Computed values

Crystal & Symmetry & Case & Theory & Result \\
\hline
trigonal Ni2IrSb6 & P-31m & - & r²SCAN & Ni 3d electron count per atom (filled states) 8.9; occupied Ni 3d band centre relative to E_F -2.44 eV; Ir 5d electron count per atom (filled states) 8.2; occupied Ir 5d band centre relative to E_F -2.88 eV; Sb 5s electron count per atom (filled states) 1.7; occupied Sb 5s band centre relative to E_F -9.34 eV \\
monoclinic CaAl2GeO6 & C2/c & - & r²SCAN & hole band mass in a direction inclined at 7° to [100] 2.3 mₑ; valence-band hole effective mass at an angle of 7° to the reciprocal axis c* 5.4 mₑ \\
hexagonal Ni6CuZn & P-6m2 & - & r²SCAN & Cu-site V_zz -1.12 ×10²¹ V/m²; asymmetry parameter of the electric field gradient at Cu 0.00; magnitude of the Cu quadrupole coupling constant 5.93 MHz; maximum copper nuclear quadrupole resonance (NQR) frequency 2.97 MHz; Zn-site V_zz 0.04 ×10²¹ V/m²; asymmetry parameter of the electric field gradient at Zn 0.00 \\
monoclinic Mg8PtGe2 & C2/m & - & r²SCAN & stiffness matrix element C44 35.1 GPa; stiffness matrix element C55 17.2 GPa; stiffness matrix element C66 24.8 GPa; stiffness matrix element C15 -12.2 GPa; stiffness matrix element C25 -1.3 GPa; stiffness matrix element C35 4.7 GPa \\
tetragonal Fr2BrCl7 & I4/mmm & - & r2SCAN+rVV10 & VB1–VB2 splitting 0.09 eV \\
Ca4YSe5 & I4/mmm & - & r2SCAN+rVV10 & worst-axis resistivity scaling figure of merit ρ_0 × λ 296 ×10⁻¹⁶ Ω m² \\
orthorhombic LiMnCrO4 & Imma & - & r2SCAN+U & hole effective mass along [010] 1.8 mₑ; effective hole mass parallel to a 3.9 mₑ \\
In4I3Cl2 & C2/m & - & r2SCAN+rVV10 & formation enthalpy -0.70 eV per atom \\
orthorhombic La2ZnInSe5 & Cmc2_1 & - & r2SCAN+rVV10 & formation enthalpy -1.56 eV per atom \\
monoclinic TlAc(BO3)2 & C2/c & - & r²SCAN & nearest-neighbour bond length d(B–O) 1.34 Å; nearest-neighbour bond length d(Tl–O) 2.25 Å; nearest-neighbour bond length d(Ac–O) 2.48 Å \\
tetragonal CoRhSi & P4/nmm & - & r²SCAN & Co 3d projected DOS at the Fermi level (states/eV per Co atom) 0.62; Rh 4d projected DOS at the Fermi level (states/eV per Rh atom) 0.31; Si 3p projected DOS at the Fermi level (states/eV per Si atom) 0.12 \\
monoclinic Sr3Pt4Ga7 & C2/m & - & r²SCAN & average atomic basin volume of strontium from Bader analysis 17.1 Å^3; average atomic basin volume of platinum from Bader analysis 26.3 Å^3; average atomic basin volume of gallium from Bader analysis 17.2 Å^3 \\
Zr4NiC3 & P63/mmc & - & r²SCAN & worst-axis resistivity scaling figure of merit ρ_0 × λ 61.1 ×10⁻¹⁶ Ω m² \\
monoclinic Ba6PdSe5 & C2/m & - & r2SCAN+rVV10 & VB1–VB2 splitting 0.73 eV \\
Ti2Ru & Cmcm & - & r²SCAN & interband imaginary permittivity ε″ at 3 eV 23; interband imaginary permittivity ε″ at 5 eV 13 \\
tetragonal SrPbCl4 & I4_1/amd & - & r2SCAN shifted to the HSE06 gap + spin-orbit coupling & absorption threshold for vertical transitions at α = 1 μm⁻¹ 4.55 eV; theoretical energy difference ΔE (absorption onset minus band gap) 0.29 eV; absorption threshold for vertical transitions at α = 10 μm⁻¹ 4.65 eV; coefficient of direct absorption for 589 nm light 0.00 per μm; ideal solar cell efficiency for a 0.5 μm thick absorber with direct absorption only 0.0 % \\
tetragonal yttrium fluorosulfide & - & - & r²SCAN & formation enthalpy -3.35 eV per atom \\
PdGeTe3 & C2/m & - & r2SCAN+rVV10 & stiffness matrix element C44 22.9 GPa; stiffness matrix element C55 7.8 GPa; stiffness matrix element C66 9.8 GPa; stiffness matrix element C15 2.0 GPa; stiffness matrix element C25 -0.4 GPa; stiffness matrix element C35 0.1 GPa \\
cubic LiCa2Al & Fm-3m & - & r²SCAN & CIE 1976 lightness 70; a* 2; CIE b* -12; CIELAB chroma C* 12 \\
monoclinic Y2Ag3SnS6 & C2/m & Mössbauer signal from 119Sn nuclei & r²SCAN & Sn Mössbauer isomer shift with respect to CaSnO3 or SnO2 2.85 mm/s; Mössbauer quadrupole splitting of tin -0.13 mm/s; Sn-site V_zz 1.56 ×10²¹ V/m²; asymmetry parameter of the electric field gradient at Sn 0.17 \\
orthorhombic Sc5HfIn6 & Immm & - & r²SCAN & modulus of rigidity (G) 47.4 GPa; Young's modulus (Y) 118 GPa; ν 0.24; ρ 6.84 g/cm^3; inverse volume compressibility 76.9 GPa; universal anisotropy index A^U 0.41 \\
orthorhombic VRhIrPt & Pmmm & - & r²SCAN & Fermi-level density of states 0.75 per eV per atom \\
monoclinic Fe3Co2Pt4 & C2/m & - & r²SCAN & DOS at the Fermi level (SOC included) 0.47 per eV per atom; E_coh (SOC) 5.09 eV per atom \\
tetragonal V7Ir & I4/mmm & - & r²SCAN & shortest V–V distance 2.54 Å; nearest-neighbour bond length d(V–Ir) 2.59 Å \\